DFT results

Compound, Space group, System, Functional, Remark, Result, measured
HfTi4ZrN6, P4/mmm, -, hybrid DFT (HSE06), -, density of states N(E) averaged over approximately E_F ± 0.4 eV 0.298 states/eV per atom, -
BaCa₄Mg, P4/mmm, -, mBEEF, -, density of states N(E) averaged over approximately E_F ± 0.4 eV 1.034 states/eV per atom, -
NiGe2, Pnnm, -, r²SCAN+rVV10, -, density of states N(E) averaged over approximately E_F ± 0.4 eV 0.360 states/eV per atom, -
ordered Zr₀.₇₅Hf₀.₂₅Al₂, P3m1, -, r²SCAN+SOC, -, density of states N(E) averaged over approximately E_F ± 0.4 eV 0.335 states/eV per atom, -
AlCo₂NiPtSi, I2₁2₁2₁, -1.5% isotropic strain within the (100) plane, LAK, -, density of states N(E) averaged over approximately E_F ± 0.4 eV 0.745 states/eV per atom, -
Hf₂In₃NbTi₆, Cmmm, -, HISS, -, density of states N(E) averaged over approximately E_F ± 0.4 eV 0.596 states/eV per atom; enthalpy of mixing ΔH_mix from the P4/mmm end members Ti₂NbIn and Ti₂HfIn 14.04 meV/atom, -
CaMgSn, Pnma, -, DFT (r2SCAN), -, density of states N(E) averaged over approximately E_F ± 0.4 eV 0.126 states/eV per atom; polycrystalline shear modulus in the Voigt-Reuss-Hill approximation 33.81 GPa; Young's modulus E in the Hill approximation 80.97 GPa; isotropic Poisson ratio (VRH) 0.198; polycrystalline P-wave velocity 4.880 km/s; isotropic aggregate V_S 2.996 km/s, -
Ta4ZrNbW2Co4, Amm2, +0.75% biaxial strain in the (001) plane, r²SCAN+SOC, -, density of states N(E) averaged over approximately E_F ± 0.4 eV 0.871 states/eV per atom; E_strained − E_unstrained 1.609 meV/atom; ⟨σ_∥⟩ (tension positive) 2.136 GPa, -
L10 CrPt, P4/mmm, -, WC, -, density of states N(E) averaged over approximately E_F ± 0.4 eV 1.086 states/eV per atom; largest on-site spin moment 2.217 μ_B, "CrPt (CuAuI type, P4/mmm): ordered moment 2.24 μB (for Cr, 300 K, atomically ordered)"
Al₃Cu₆MoTa₂, Cmmm, -, LDA (VWN), -, density of states N(E) averaged over approximately E_F ± 0.4 eV 0.420 states/eV per atom, -
Al₃As₇Ga₂Sb₂, R3m, -, DFT-PBEsol, -, density of states N(E) averaged over approximately E_F ± 0.4 eV 0.337 states/eV per atom, -
HfIr₆Sc₄Ti, C2/m, -, DFT (LDA), -, density of states N(E) averaged over approximately E_F ± 0.4 eV 0.520 states/eV per atom, -
Ca3LaAl8, P3m1, -, DFT-PBEsol, -, density of states N(E) averaged over approximately E_F ± 0.4 eV 0.524 states/eV per atom, -
Ca₂Cl₃O₂, C2/m, -, DFT (r2SCAN), -, density of states N(E) averaged over approximately E_F ± 0.4 eV 0.391 states/eV per atom, -
TiCoPtAl, F222, -, TM, "doubtful: the average over energy may be far from the value at the Fermi level itself, and can even change the other way", density of states N(E) averaged over approximately E_F ± 0.4 eV 0.621 states/eV per atom, -
As₂Ga₃InSb₂, Pmm2, -, PBEsol+D3(BJ), -, density of states N(E) averaged over approximately E_F ± 0.4 eV 0.052 states/eV per atom, -